First-principles data

HSE06 gives GaAuBa(001) [P2_13] (13.8 Å film) a density of electronic states g(E) within roughly 0.2 eV on either side of the Fermi level of 0.326 states/eV per atom.
r²SCAN gives the (110) surface of RuNi2Ga3 [P4/mmm] (8.5 Å film) a density of electronic states g(E) within roughly 0.2 eV on either side of the Fermi level of 0.412 states/eV per atom.
HSE06 gives a (110) thin film of AlCuNiIr (about 8 Å thick, with Co for the outermost Al) a density of electronic states g(E) within roughly 0.2 eV on either side of the Fermi level of 0.271 states/eV per atom, a spin polarisation near the Fermi level of -7.14 % and a max. atomic spin moment m_s of 2.429 μB.
r2SCAN+SOC predicts that SnY4Te4(010) [C2/m] (6.4 Å film) has a density of electronic states g(E) within roughly 0.2 eV on either side of the Fermi level of 0.464 states/eV per atom.
r2SCAN+SOC predicts that the (010) surface of MgIrP [P21/c] (5.2 Å film) has a density of electronic states g(E) within roughly 0.2 eV on either side of the Fermi level of 0.482 states/eV per atom.
PBEsol predicts that a (100) film of Mg2LaSnGe (about 9 Å thick) has a density of electronic states g(E) within roughly 0.2 eV on either side of the Fermi level of 0.660 states/eV per atom.
LDA predicts that Ru2SrGe2 [Fddd] has a density of electronic states g(E) within roughly 0.2 eV on either side of the Fermi level of 0.273 states/eV per atom.
HSE06 predicts that NiTaSi(10-10) [P-62m] (5.3 Å film) has a density of electronic states g(E) within roughly 0.2 eV on either side of the Fermi level of 0.494 states/eV per atom.